First-principles data

the transition state of the gas-phase ligand exchange NbCp(CO)4 + AlCl3 → NbCl(CO)4 + AlCpCl2, singlet path, step 1 of 2 | ωB97X-D3(BJ) | Al-C bond distance (bond that forms during the reaction): 2.08 Å | MBO of the Al–C bond that forms in the reaction: 0.65
antipolar orthorhombic (Pbca) Hf0.75Zr0.25O2 doped with 3.12 cat.% Mg, charge-compensated by oxygen vacancies on 1.56% of the O sites, stress-free, one quasi-random Hf23Zr8MgO63 cell | r2SCAN+rVV10 | average AIM (Bader) charge of Mg: 1.77 e | average AIM (Bader) charge of Hf: 2.73 e | average AIM (Bader) charge of Zr: 2.69 e | average AIM (Bader) charge of O: -1.36 e
reaction Ru(C2H5)Cp(CO)2* → Ru(C2H5)Cp(CO)* + CO* on Ru(0001) precovered with 7.5 CO per nm², 1.59 nm² cell | rev-vdW-DF2 (remark: this method missed its lab check on clean surfaces' barriers) | forward activation barrier from the adsorbed reactant: 0.27 eV | transition-state energy referenced to the vapor-phase reactant: -2.23 eV | change in transition-state energy from the clean surface, with both energies relative to the gas: 0.45 eV
Nb (Im-3m, no. 229), free-standing (110) nanofilm (thickness 1.17 nm), 5 atomic layers, with 6.4 O atoms/nm² adsorbed in an ordered layer on the top face, 300 K, current along [001] | RPBE on rescaled r2SCAN geometries (remark: not checked against measurements) | conductance per unit width in the ballistic limit (Fermi energy shifted by -0.2 eV): 21.1 G₀/nm | conductance per unit width in the ballistic limit (Fermi energy shifted by -0.1 eV): 20.0 G₀/nm | conductance per unit width in the ballistic limit (Fermi energy shifted by +0.1 eV): 19.5 G₀/nm | conductance per unit width in the ballistic limit (Fermi energy shifted by +0.2 eV): 19.2 G₀/nm
dangling O bond (O bonded to only one Si) near the amorphous SiO2/single-layer MoS2 interface, 0.5 Å into the amorphous SiO2 from interface 1 | HSE06+D3(BJ) (remark: one site in one model; a metastable level; includes a wider rearrangement of the stack; not converged with the cell's size; this method missed its lab check) | ΔQ between the relaxed geometries of charge states +1 and 0: 3.5 amu^½ Å
GaN, defect pair of a Cd-for-Ga substitution and a Ca-for-Ga substitution (Cd_Ga–Ca_Ga), charge +1, spin 3/2, about C1 symmetry, nucleus: Ga with 4 N at 1.91 to 1.94 Å, 5.45 Å from the atom with the most spin | HSE06 hybrid DFT (remark: a state with opposed spins is lower; the ground state is unsure; the isotropic part lacks core polarization) | isotropic hyperfine parameter a(⁶⁹Ga): -31.7 MHz | dipolar hyperfine coupling T(⁶⁹Ga) (A∥ = A_iso + 2T): -0.39 MHz
glassy HfOF2, reaction HfI* + F* + SiI4(g) → HfI2* + SiFI3(g) at a top Hf atom (originally bonded to 6 F), 1.39 nm² cell | r2SCAN+rVV10 (remark: not checked against measurements; a state may be metastable; one site of one small amorphous model) | ΔE of ligand uptake: -0.16 eV
gaseous SeF2, name: selenium difluoride | G0W0@ωB97X-D3(BJ)//ωB97X-D3(BJ) (remark: not checked against measurements) | vertical ionization energy from occupied level 8 (counted from the HOMO, degenerate levels as one): 23.7 eV | vertical ionization energy from occupied level 9 (counted from the HOMO, degenerate levels as one): 37.1 eV | vertical ionization energy from occupied level 10 (counted from the HOMO, degenerate levels as one): 38.0 eV